[r2SCAN meta-GGA] K2TlVO4 (space group Pmmn): V-site V_zz = -2.49 ×10²¹ V/m², EFG asymmetry (V) = 0.59, absolute value of eQV_zz/h at the vanadium nucleus = 3.13 MHz, highest pure quadrupole resonance frequency of vanadium = 0.647 MHz